Computed values

Within r²SCAN+rVV10, the reaction Sr-O + H2 → Sr-H + H-O of one molecule with one Sr-O bond in amorphous-phase SrTiO$_{3}$ (at one 2.47 Å bond picked for a low product, with the attacked Sr bonded to 8 O, and the leaving O to 1 Ti and 2 Sr at angles of 102° and 117° to the bond, with the molecule beside it, before it reacts) (remark: a learned potential made the glass; other bonds change too) is found to have a distance between the attacked Sr and the leaving O of 2.42 Å, a distance of the molecule's attacking hydrogen atom from the attacked strontium atom of 2.44 Å, a distance of the transferred hydrogen from the incoming molecule's attacking hydrogen of 0.77 Å and a distance between the leaving-group oxygen and the transferring hydrogen of 2.86 Å.